DFT results

crystal	symmetry	case	functional	calculated E_gap [eV]	expt.
tetragonal germanium disulphide	P4₂/nmc, No. 137	-	HSE	2.2	GeS2 (amorphous): optical gap 3.15 eV
cubic lanthanum sesquioxide	-	-	WC	3.4	La2O3 (C-form, Ia-3): optical gap 5.6 eV (film, onset of strong absorption, UV absorption edge)
trigonal Mo₂SSe₂Te	P3m1, No. 156	P3m1 ordering, 4% unlike pairs	PBE0	1.4	-
hexagonal Ni₄GeSi	P6̄m2, No. 187	-	RPBE	0.0	-
tetragonal Cu₂ZnZrS₄	I4̄2m, No. 121	-	LDA	1.1	-
hexagonal tin monocarbide	P6₃mc, No. 186	-	HSE06@PBE	1.7	-
orthorhombic Si₅CGe₄	Imm2, No. 44	+0.5% biaxial strain parallel to (001)	r2SCAN+rVV10	0.0	-
R8 Ge	R-3	+3% biaxial strain in the (0001) plane, other dimensions held	GGA-PBEsol	0.0	-